First-principles data

Ba2TiOF6 (Cc), V(Ba), site 4a at 0 0.12 0; r2SCAN with HSE06 band edges (remark: further charges may be stable); zero-phonon line (ZPL) for electron capture at q = -1 3.44 eV; lattice relaxation energy for electron capture by the -1 charge state 2.36 eV; average phonon energy for electron capture in charge state -1 49 meV; Huang–Rhys factor S (lower bound, electron capture, q = -1) 48.6; classical NMP barrier (e⁻ capture, initial charge state -1) 0.12 eV; emission maximum assuming radiative electron capture by a center of charge -1 1.08 eV
zinc-blende cadmium telluride, diffusion of interstitial As, q=+1; RPA+ on HSE06's orbitals (remark: this method missed its lab check); 3D migration barrier 0.62 eV
rock-salt MgS (Fm-3m), Al on Mg's site, in the growth that favours it most; r2SCAN with HSE06 band edges (remark: further charges may be stable); formation energy with the Fermi level at midgap 0.07 eV
CuAl3As2Se2 (P-4m2), V(Cu); hybrid DFT (HSE06); acceptor ionization energy (1-/0) 0.14 eV; Ec − ε(1-/0) 1.89 eV
monoclinic yttrium oxide(0 1 0) surface (C2/m), Y2O3-terminated, with Y2O3 beneath, from the bulk band edges; DFT (r2SCAN); ionization potential (IP) 4.96 eV
In3AsSe6 (P-1), Ge(As); hybrid DFT (HSE06); ε(1-/1+) − Ev 0.77 eV; Ec − ε(1-/1+) 0.64 eV
ilmenite-type TiSnO3, In(Sn); r2SCAN+rVV10 with HSE06 band edges (remark: further charges may be stable); acceptor ionization energy (1-/0) 0.24 eV; Ec − ε(1-/0) 1.65 eV
MgRhCuAu(1 1 1) surface (Pmmm), MgRhCuAu-terminated, with MgRhCuAu beneath; DFT (r2SCAN); out-of-plane displacement of outer rhodium atoms (positive away from the slab centre) -0.14 Å; out-of-plane displacement of outer gold atoms (positive away from the slab centre) 0.01 Å; out-of-plane displacement of outer magnesium atoms (positive away from the slab centre) 0.14 Å; out-of-plane displacement of outer copper atoms (positive away from the slab centre) -0.07 Å